Simulation summary

Calculations on Ir [Fm-3m, no. 225] (under a constant hydrostatic pressure of 8 GPa, in tension along [100], other stresses relaxed, stress and strain counted from the hydrostatic state) with r2SCAN (remark: past the first instability in r2SCAN) yield a d(Ir–Ir) (most elongated Ir–Ir bond, tensile strain ε = 12.5%) of 2.837 Å, a d(Ir–Ir) (most elongated Ir–Ir bond, tensile strain ε = 15%) of 2.867 Å, a d(Ir–Ir) (most elongated Ir–Ir bond, tensile strain ε = 17.5%) of 2.897 Å, a d(Ir–Ir) (most elongated Ir–Ir bond, tensile strain ε = 20%) of 2.929 Å, a d(Ir–Ir) (most elongated Ir–Ir bond, tensile strain ε = 22.5%) of 2.961 Å and a d(Ir–Ir) (most elongated Ir–Ir bond, tensile strain ε = 25%) of 2.994 Å.